crystal, space group, case, experimental value, theory, result
AgLiS, Cmcm, -, -, rSCAN, hole mass (harmonic mean over directions) 0.929 m_e
PdCu7, "Pmm2, No. 25", -, -, PBE, energy of formation -0.02 eV per atom
2H-zinc sulphide, -, -, "band gap 3.91 eV (2H, 2 K, gap at Gamma)", PBE, computed smallest direct gap 2.424 eV
AlBNP, "P3m1, No. 156", "under biaxial strain of -3% in the (0001) plane, other dimensions fixed", -, r2SCAN, "hole mass (harmonic mean over directions) 0.372 m_e; energy relative to the unstrained cell 33.34 meV/atom; mean in-plane stress, positive in tension -16.40 GPa"